Calculated properties

LDA gives Pb(Al) in Pt2CuAl intermetallic (space group P4/mmm) (1 of 8 replaced) a cell parameter a of 3.926 Å, a lattice constant c of 3.528 Å, a mean dopant–neighbour distance over the 12 closest atoms of 2.764 Å and a ΔV_atom/V_atom of 2.411 %.
r2SCAN predicts that Na6O2BrCl (space group Fm-3m) has a hole conductivity effective mass (directional harmonic mean) of 1.781 mₑ.
PBEsol gives neutral Al(In) in scandium indium aluminum nitride Sc2InAl2N5 (space group R-3m) (40 atoms per supercell) a calculated maximum gap around the Fermi energy of 1.327 eV and a calculated energy of the lowest unoccupied state relative to the highest occupied state of 1.327 eV.
Experiment gives CuI (F-43m) a band gap of 3.1 eV (zincblende). PBE0 gives gamma-CuI (space group F-43m) a calculated band gap of 3.4 eV.
When CoSi2 (Fm-3m) is measured, the work function is 4.4 eV (approximate mid-value of reported values). PBEsol gives the (110) fluorite-type cobalt disilicide surface (space group Fm-3m) (11.4 Å thick film) a workfunction of 4.9 eV.
PET-OMat-S (machine-learned potential) predicts that Al2PSb (space group Pmm2) has a θ_D from elastic constants of 361.0 K.
rev-vdW-DF2 gives a sheet of SnGePCl (space group Pmn21) (1L) an ionization energy of 5.8 eV.
PBE predicts that the (001) rock-salt cesium chloride surface (13.8 Å thick film) (remark: doubtful: it includes the strain energy of another functional's geometry) has a surface energy per unit area of 0.1 J/m2.